{"formula": "ordered Hf₀.₈Ti₀.₂C", "sg": "C2/m", "case": "(100)-oriented surface, 4.6 Å thick film", "xc": "PBE", "remark": "doubtful: it includes the strain energy of another functional's geometry", "γ_surf [J m⁻²]": 4.3}